{"compound": "Lu2Zn17", "space_group": "R-3m", "system": "r2SCAN structure", "method": "DFT-PBEsol", "(ρ₀λ)_a, constant mean free path [×10⁻¹⁶ Ω m²]": 19.2, "ρ₀λ product along c (constant mean free path approximation) [×10⁻¹⁶ Ω m²]": 17.8, "ρ·λ (constant-MFP model, with ρ taken as 3/Tr σ) [×10⁻¹⁶ Ω m²]": 18.7}
{"compound": "an isolated pair of neutral S and Y atoms", "system": "lowest electronic state found, spin-unrestricted", "method": "scalar-relativistic LDA", "remark": "unlike r2SCAN's", "number of excess majority-spin electrons at a distance of 1.2 Å": 1, "number of excess majority-spin electrons at a distance of 1.3 Å": 1}
{"compound": "Cu(100) (clean surface)", "system": "ordered monolayer of the phosphonic acid C12H27O3P (R-PO(OH)2 → RPO3* + H2, R = dodecyl), packing density 5.26 molecules/nm², 2 per supercell", "method": "rev-vdW-DF2", "remark": "not checked against measurements", "ΔE_rxn per molecule (vs uncoated surface + gas, negative if favourable) [eV]": -1.26, "area-normalised energy of reaction between the uncoated substrate and the vapour (negative when exothermic) [eV/nm²]": -6.6, "WF of the uncoated surface [eV]": 4.81}
{"compound": "tetragonal titanium trialuminide", "space_group": "I4/mmm, no. 139", "system": "anti-site disordering, D0₂₂-type, Bragg-Williams order parameter 0.50, ordered: 1, random: 0", "method": "DFT-PBEsol", "remark": "a cell changed shape, which a film might not allow", "typical Ti–Ti NN distance [Å]": 2.83, "typical d_NN(Ti→Al) [Å]": 2.73, "typical Al–Al NN distance [Å]": 2.76}
{"compound": "AlCl* and CH3CH(CH2)CH3* formation from Al(CH3CH(CH2)CH3)Cl* on the CoAl(110) surface terminated by aluminum and cobalt", "method": "rev-vdW-DF2", "remark": "this method missed its lab check", "reaction barrier measured from the adsorbed reactant [eV]": 0.42}
{"compound": "cobalt–tungsten neutral-atom pair in isolation", "system": "putative electronic ground state", "method": "scalar-relativistic r2SCAN", "excitation energy from the lowest to the next electron configuration found at 1.5 Å [eV]": 0.66, "excitation energy from the lowest to the next electron configuration found at 1.6 Å [eV]": 0.67, "excitation energy from the lowest to the next electron configuration found at 1.8 Å [eV]": 0.51, "excitation energy from the lowest to the next electron configuration found at 2 Å [eV]": 0.05}
{"compound": "gaseous (tert-butyl)arsine (AsH2(tBu))", "system": "C atom (bonded to 3 H and C; one of 3 alike), isolated-molecule calculation", "method": "RPBE ΔSCF on r2SCAN+rVV10 geometries", "remark": "its lab check passed, but lacked some of these elements", "C 1s core ionization energy (vacuum-level reference, calibrated using one measured peak) [eV]": 290.46, "C 1s core-level shift with respect to C bound to 4 H atoms in gaseous CH4 [eV]": -0.38}
{"compound": "an isolated pair of neutral Ne and Ga atoms", "system": "lowest electronic state found, classical scattering by the repulsive part of the potential, by centre-of-mass energy", "method": "scalar-relativistic Hartree-Fock", "remark": "not checked against measurements", "MTCS at 100 eV [Å²]": 2.71, "MTCS at 300 eV [Å²]": 1.60, "MTCS at 1000 eV [Å²]": 0.745, "MTCS at 3000 eV [Å²]": 0.339}
{"compound": "gas-phase reaction e + ReOCl3 → ReCl3 + O⁺ + 2e", "method": "CCSD(T)//ωB97X-D3(BJ)", "remark": "not checked against measurements; some of this molecule's thresholds have a large triples correction", "thermochemical threshold at 0 K [eV]": 19.79}
{"compound": "monoclinic β-Ga2O3 (C2/m) with 8.33% of the Ga atoms replaced by Hf (3.2×10²¹ cm⁻³)", "system": "periodically repeated neutral dopants, site with 6 O neighbors, r2SCAN lattice constants of the pristine host, no SOC", "method": "LAK on r2SCAN geometries", "remark": "the same calculation in HSE06 missed its lab check", "Fermi level relative to the valence band maximum [eV]": 5.234, "absorption-edge blueshift [eV]": 2.001, "m*_opt (electrons) [mₑ]": 0.625, "Drude plasma frequency [eV]": 2.64}
{"compound": "GaEt3 adsorbed on amorphous SiO2 with 4.1 Si-CH3 per nm²", "system": "coverage 0.69 per nm², intact", "method": "r2SCAN+rVV10", "remark": "one small patch, and a learned potential made the glass", "adsorbate net charge from Bader analysis [e]": -0.01, "shift in the local vacuum level above the surface upon adsorption [eV]": 0.34}
{"compound": "bulk NiCl2", "space_group": "R-3m", "system": "etch reaction NiCl2(s) + CH3OH(g) → NiCl(OCH3)(g) + HCl(g)", "method": "ωB97M-V//r2SCAN+rVV10", "remark": "only r2SCAN+rVV10 has a lab check's verdict", "overall reaction energy per atom removed [eV]": 3.35}
{"compound": "single adsorbed Rh atom on Rh(111) surface-alloyed with Ag to 25% of the top layer", "method": "RPBE", "remark": "the same calculation in r2SCAN+rVV10 missed its lab check on metal adatoms; functionals disagree on its spin; the added element's arrangement is assumed", "adsorption energy relative to the free atom (negative = bound) [eV]": -3.858}
{"compound": "Si dangling bond back-bonded to two Si and one O near the interface of the HfO2/SiO2/Si(001) stack", "system": "0.5 Å into the Si from interface 4, the lower (001) face of Si against SiO2, total charge 0, reaction: Si-H + H′2 → Si-H′ + HH′", "method": "r2SCAN + harmonic transition-state theory", "remark": "one path at one site in one model; only H's modes are counted; no tunnelling; the same calculation in HSE06 missed its lab check", "deuterium kinetic isotope effect (k_H/k_D) for the backward reaction at 125 °C": 2.2, "deuterium kinetic isotope effect (k_H/k_D) for the backward reaction at 400 °C": 2.1}
{"compound": "tetragonal (P42/nmc) HfO2 with Ga on 12.5% of the cation sites and Ta on 12.5% of the cation sites", "system": "stress-free, one quasi-random Hf24Ga4Ta4O64 cell", "method": "r2SCAN+rVV10", "remark": "the tetragonal cell is distorted, and is tetragonal only on average", "calculated density [g/cm3]": 9.910}
{"compound": "Mo on Ta's site in amorphous Ta75Si25", "system": "mean over sites", "method": "DFT-r2SCAN", "remark": "not checked against measurements; a learned potential made the glass; sites were chosen for an easy hop of the host's atom", "E_bind to an adjacent Ta vacancy (> 0 for attraction) [eV]": -0.07, "jump barrier into an adjacent tantalum vacancy [eV]": 0.83, "excess activation energy of vacancy-mediated hopping over Ta's own (hop barrier difference less vacancy binding) [eV]": 0.42}